DFT results

crystal  space group  case  method  remark  result  experiment
low quartz (SiO<sub>2</sub>)  -  (0001) surface, 7.4 Å film  PW91  doubtful: it includes the strain energy of another functional's geometry  surface energy per unit area 2.17 J m⁻²  SiO2 (quartz, P3121): mean surface energy 0.78 J/m² (powder)
ordered Ga<sub>0.8</sub>Al<sub>0.2</sub>As<sub>0.4</sub>Sb<sub>0.6</sub>  R3m  -  optB88-vdW  -  electronic DOS in a window of about ±0.4 eV centered on the Fermi energy 0.041 states/eV per atom  -
Bi<sub>2</sub>ZnSr<sub>2</sub>  Ibam  -  LDA  -  electronic DOS in a window of about ±0.4 eV centered on the Fermi energy 0.139 states/eV per atom  -
GaAl<sub>6</sub>BP<sub>8</sub>  I-4m2  -  PBEsol  -  length of lattice vector a 7.574 angstrom; c 10.71 angstrom  -
Pb3CdSe2Te2  R-3m  neutral Se-on-Pb antisite (next to 6 Se), 32-atom cell, from the pure elements  PBEsol  -  ΔE<sub>f</sub> 2.08 eV  -
ordered Mg<sub>0.5</sub>Zn<sub>0.5</sub>SiN<sub>2</sub>  P2<sub>1</sub>  -  SevenNet-l3i5 (machine-learned potential)  -  cell volume per atom 10.7 Å³ per atom  -
Al<sub>2</sub>Ti<sub>4</sub>CN  P-3m1  -  PBE  -  electronic DOS in a window of about ±0.4 eV centered on the Fermi energy 0.440 states/eV per atom  -
alpha-Al<sub>2</sub>ZnS<sub>4</sub>  -  -  r2SCAN+D3(BJ)  -  calculated width of the largest electronic gap close to E<sub>F</sub> 2.908 eV; calculated energy separation between the highest filled and lowest empty states 2.908 eV  band gap 3.42 eV (spinel)